Computed values

With HSE06-D3(BJ)//r2SCAN+rVV10, we obtain for the reaction N-H* + Sn(NMe2)4 → N-Sn(NMe2)3* + HNMe2 (first ligand exchange) on NH2/H-terminated Si(100)-(2×1) (one of each per dimer, all NH2 on the same side of the dimer row) (simulation cell of area 1.18 nm²) (remark: not checked against measurements) an adsorption energy before reaction (negative if bound) of -0.88 eV, a reaction energy (from the separated reactants to the separated products) of -0.70 eV, a reaction energy (from the separated reactants to the separated products, at the best site found) of -0.86 eV, a reaction energy (from the separated reactants to the adsorbed products, before desorption) of -0.82 eV and a desorption energy of the gaseous product of 0.12 eV.
With HSE06 ΔSCF, we obtain for an added N atom (bonded to 1 Zr at 1.95 Å and 2 Hf at 2.00 to 2.59 Å; 0.8 Å into the orthorhombic Hf0.5Zr0.5O2 from the interface) at an O vacancy with added N (charge -1; 0.8 Å into the orthorhombic Hf0.5Zr0.5O2 from the interface) in a stack of orthorhombic Hf0.5Zr0.5O2(100) on amorphous SiO2 (remark: atoms' shifts narrowly missed their lab check; one small model of the interface; the alloy is an ordered stand-in) a core-level N 1s binding energy (from the valence band maximum of orthorhombic Hf0.5Zr0.5O2, calibrated to one measured line) of 391.80 eV.
Calculations on a defect pair of interstitial hydrogen and interstitial hydrogen (H_i–H_i) in zircon-type ZrSiO4 (charge +1, spin 1/2, about C1 symmetry, nucleus: O with 1 Si at 1.61 Å and 2 Zr at 2.17 to 2.20 Å, 2.17 Å from the atom with the most spin) with PBEsol on HSE06 geometries (remark: this charge is never the stable one; the sign means little, as η is near 1) yield a quadrupole coupling eQVzz/h of ¹⁷O of 2.36 MHz.
With r2SCAN+rVV10 with HSE06 band edges, we obtain for platinum at the molybdenum position (Pt_Mo) in 2H-MoSe2 (remark: spin-orbit coupling matters here, and is left out; less sure for a partly filled d or f shell; a charge may not be stable) a transition level above valence band (-1/-2) of 1.24 eV and a transition level below conduction band (-1/-2) of 0.15 eV.
Calculations on the bimolecular gas-phase addition step HF + MoO2Br2 → MoO(OH)Br2F with ωB97M-V//ωB97X-D3(BJ) yield a Eckart tunneling factor at the highest transition state (100 °C) of 1.7, a Eckart tunneling factor at the highest transition state (200 °C) of 1.4, a Eckart tunneling factor at the highest transition state (300 °C) of 1.3 and a Eckart tunneling factor at the highest transition state (400 °C) of 1.2.
Calculations on a defect pair of tungsten at the hafnium position and interstitial hydrogen (W_Hf–H_i) in HfZrO4 in Pc (spin magnetic moments of 2 and 1 μB in charge states -1 and -2, respectively, metastable in charge state -2) with HISS (remark: the host also self-traps holes; such values missed their lab check) yield a vertical emission energy if radiative (hole capture at charge -2) of 4.21 eV.
With LAK on r2SCAN geometries, we obtain for an In atom (neighbours O at 2.11, 2.11, 2.19 and 2.29 Å; nearest metal Zn at 3.28 Å; 2.32 Å from the defect) with the most spin in its sphere at an O vacancy holding one H (charge 0; as H on metal; the missing O was bonded to 3 In; nearest metals In at 2.1 Å, In at 2.2 Å, In at 2.3 Å, Ga at 3.0 Å and Zn at 3.4 Å) in amorphous In-Ga-Zn oxide (In:Ga:Zn = 4:2:3) (remark: a learned potential made the glass; it may ionize in a larger cell; this form is never the stable one in HSE06) a net s spin on the atom (in its PAW sphere) of 0.192 electrons, a net p spin on the atom (in its PAW sphere) of 0.052 electrons and a net d spin on the atom (in its PAW sphere) of -0.004 electrons.
Calculations on an O atom (bonded to 1 Ga and 2 Zn; 2.85 Å from the defect) at an O vacancy holding one H (charge +1; as H on metal; the missing O was bonded to 1 Ga and 3 Zn; nearest metals Ga at 1.8 Å, Zn at 2.3 Å, Zn at 2.4 Å, Zn at 2.5 Å and Zn at 3.6 Å) in a-GaZnO (Ga:Zn = 1:2) with LAK on r2SCAN geometries (remark: such values missed their lab check; a learned potential made the glass) yield a quadrupole coupling C_Q of ¹⁷O of -4.11 MHz.
With HISS, we obtain for the Fe interstitial near the SiO2/Si(001) interface (model 2) (1.5 Å into Si, measured from interface 1, 4 O bonds (q = +2), 6 Si bonds (q = -2)) (remark: one site in one model; includes a wider rearrangement of the stack; the defect moves or rebonds away from this site; a charge may be bound only by the small cell; its depth differs with its charge) a transition level above valence band of Si (+2/+1) of 0.30 eV.
Calculations on an O atom (bonded to 3 Ga; 2.75 Å from the defect) at interstitial H (charge +1; as a hydroxyl; nearest metals Ga at 2.3 Å, Ga at 2.4 Å, Ga at 2.7 Å, Ga at 2.7 Å and Ga at 3.0 Å) in non-crystalline Ga2O3 with HSE06 on r2SCAN geometries (remark: such values missed their lab check; a learned potential made the glass) yield a quadrupole coupling C_Q of ¹⁷O of 4.46 MHz.
Calculations on Hf on Pt's site in PtAl2 in Fm-3m (rich limits set by the pure elements or spontaneous vacancies, ignoring other compounds) with optB86b-vdW on r2SCAN geometries (remark: not checked against measurements) yield a solution energy (Pt-rich, Hf from bulk Hf) of 4.59 eV and a solution energy (Al-rich, Hf from bulk Hf) of 1.94 eV.
Calculations on an N atom (bonded to 2 C and Si, and to Cu of the surface; one of 2 alike) of intact adsorbed SiMe2(NMe2)2 on bare Cu(100) surface (coverage = 0.99/nm2) with RPBE ΔSCF on r2SCAN+rVV10 geometries (remark: its lab check passed, but had no case like this; the hole is probably overscreened in this small cell) yield a core-level N 1s binding energy (from the Fermi level, calibrated to one measured line) of 399.66 eV.